Simulation summary

With r2SCAN ΔSCF on r2SCAN+rVV10 geometries, we obtain for a surface Ga atom (bonded to 4 O, and to O of the adsorbate; 1.9 Å below the adsorbate-free surface's top heavy atom) beside the adsorbed product of the step OH* + MeSO3H → O3SMe* + H2O on hydroxyl-covered β-Ga$_2$O$_3$(010) slab with 5.8 terminal and 5.8 bridging OH per nm² of surface (θ = 0.73 nm⁻²) (remark: its lab check passed, but had no case like this; its calibration, in a metal, may not carry over; the product may have lower forms) a binding energy E$_b$ of the gallium 2p3/2 level with respect to the vacuum level of the surface without adsorbates (calibrated to one measured line) of 1123.00 eV.